the gas-phase reaction InMeCl2 → InMeCl + Cl
functional: ωB97M-V//PBE0-D3(BJ)
remark: not checked against measurements
ΔH_diss(298 K) of the bond: 388.6 kJ mol⁻¹
Gibbs free energy of reaction at 298 K and 1 bar: 346 kJ mol⁻¹
Gibbs free energy of reaction at 500 K and 1 bar: 317 kJ mol⁻¹
Gibbs free energy of reaction at 700 K and 1 bar: 287 kJ mol⁻¹

the gas-phase reaction WF5(OSiMe3) → WF5 + OSiMe3
functional: ωB97M-V//PBE0-D3(BJ)
remark: not checked against measurements; unsure, as CCSD(T) disagrees
ΔH_diss(298 K) of the bond: 436.8 kJ mol⁻¹
Gibbs free energy of reaction at 298 K and 1 bar: 380 kJ mol⁻¹
Gibbs free energy of reaction at 500 K and 1 bar: 339 kJ mol⁻¹
Gibbs free energy of reaction at 700 K and 1 bar: 300 kJ mol⁻¹

gas-phase reaction AlMe2(NCO) → AlMe2 + NCO
functional: ωB97M(2)//PBE0-D3(BJ)
remark: not checked against measurements
ΔH_diss(298 K) of the bond: 534.5 kJ mol⁻¹

the gas-phase reaction TiCl3(acac) → TiCl2(acac) + Cl, acac: acetylacetonato
functional: ωB97M(2)//PBE0-D3(BJ)
ΔH_diss(298 K) of the bond: 304.0 kJ mol⁻¹

gas-phase reaction Ir(hfac)(CO)2 → Ir(CO)2 + hfac, hfac: hexafluoroacetylacetonato
functional: ωB97M-V//PBE0-D3(BJ)
remark: not checked against measurements; spin-orbit coupling is treated only roughly
ΔH_diss(298 K) of the bond: 434.6 kJ mol⁻¹
Gibbs free energy of reaction at 298 K and 1 bar: 371 kJ mol⁻¹
Gibbs free energy of reaction at 500 K and 1 bar: 326 kJ mol⁻¹
Gibbs free energy of reaction at 700 K and 1 bar: 282 kJ mol⁻¹

gas-phase reaction W(CO)5(CNMe) → W(CO)5 + CNMe, CNMe: methyl isocyanide
functional: CCSD(T)//PBE0-D3(BJ)
ΔH_diss(298 K) of the bond: 205.6 kJ mol⁻¹

gas-phase reaction GaH2(OMe) → GaH(OMe) + H
functional: PBE0-D3(BJ)
remark: not checked against measurements
ΔH_diss(298 K) of the bond: 318.5 kJ mol⁻¹
ΔrS(298 K, 1 bar): 119 J/(mol K)

gas-phase reaction Mg(iPr)2 → Mg(iPr) + iPr
functional: CCSD(T)//PBE0-D3(BJ)
remark: not checked against measurements
ΔH_diss(298 K) of the bond: 210.7 kJ mol⁻¹

gas-phase reaction Zr(MeCp)I3 → Zr(MeCp)I2 + I
functional: ωB97M(2)//PBE0-D3(BJ)
remark: not checked against measurements
ΔH_diss(298 K) of the bond: 319.1 kJ mol⁻¹

gas-phase reaction Bi(iBu)Cl2 → BiCl2 + iBu
functional: CCSD(T)//PBE0-D3(BJ)
remark: not checked against measurements
ΔH_diss(298 K) of the bond: 211.7 kJ mol⁻¹

gas-phase reaction Zr(OH)4 → Zr(OH)3 + OH
functional: r2SCAN-D4//PBE0-D3(BJ)
remark: not checked against measurements
ΔH_diss(298 K) of the bond: 506.3 kJ mol⁻¹

gas-phase reaction W(CO)5(OH2) → W(CO)4(OH2) + CO
functional: PBE0-D3(BJ)
remark: this method missed its lab check
ΔH_diss(298 K) of the bond: 171.1 kJ mol⁻¹
ΔrS(298 K, 1 bar): 143 J/(mol K)

the gas-phase reaction B(OH)3 → B(OH)2 + OH
functional: CCSD(T)//PBE0-D3(BJ)
remark: not checked against measurements
ΔH_diss(298 K) of the bond: 613.5 kJ mol⁻¹

the gas-phase reaction Sc(SiMe3)Cl2 → ScCl2 + SiMe3
functional: ωB97M(2)//PBE0-D3(BJ)
remark: not checked against measurements
ΔH_diss(298 K) of the bond: 214.7 kJ mol⁻¹

gas-phase reaction VCl3(OtBu) → VCl3 + OtBu
functional: ωB97M(2)//PBE0-D3(BJ)
remark: not checked against measurements
ΔH_diss(298 K) of the bond: 361.5 kJ mol⁻¹

gas-phase reaction MoF5(NEt2) → MoF5 + NEt2
functional: CCSD(T)//PBE0-D3(BJ)
remark: not checked against measurements
ΔH_diss(298 K) of the bond: 227.5 kJ mol⁻¹